Calculated properties

Crystal	Symmetry	System	Functional	Substitution energy [eV]
delta-Al3Ni2	P-3m1	Si substituting for Ni, 1 in 18	DFT-HSE06	1.56